Within r2SCAN meta-GGA, Al5As2PSe3 (Pmm2) is found to have a shortest Al–Se bond length of 2.32 Å, a shortest Al–P bond length of 2.37 Å and a shortest Al–As bond length of 2.44 Å.
Within HSE06 hybrid DFT, Lu2SnAt2 (R-3m) is found to have a computed E_gap of 0.36 eV.
Within r2SCAN meta-GGA, LuNi (Pnma) is found to have an atomic volume of 18.4 Å3/atom.
Within r2SCAN meta-GGA, CoPSe (Pca21) is found to have an electron effective mass along a of 1.4 m_0, an electron effective mass along b of 1.6 m_0 and an effective electron mass in the c direction of 1.9 m_0.
Within r2SCAN + SOC, Ba2LaGaSe5 (Cmc21) is found to have a valence-band spin splitting of 0.00 meV, a valence-band spin-splitting coefficient α of 0.09 eV Å, a spin splitting of the conduction band of 0.00 meV and a spin-splitting parameter α of the conduction band of 0.08 eV Å.
Ag4Au7Zn (P-1) was studied in r2SCAN meta-GGA, where its occupation n_4d per Ag atom equals 9.9, its occupied Ag 4d band centre relative to EF equals -4.53 eV, its occupation n_5d per Au atom equals 9.8, its occupied Au 5d band centre relative to EF equals -4.34 eV, its occupation n_3d per Zn atom equals 10 and its occupied Zn 3d band centre relative to EF equals -7.64 eV.
LiClO4 (Pnma) was studied in r2SCAN meta-GGA, where its stiffness coefficient c44 equals 9.7 GPa, its stiffness coefficient c55 equals 25.9 GPa and its stiffness coefficient c66 equals 18.7 GPa.
Within r2SCAN+rVV10, Ra4Cu2O4IBr (P2/m) is found to have an occupation n_4p per Br atom of 5.8 and a DOS-weighted average of E − E_VBM over occupied Br 4p states of -3.16 eV.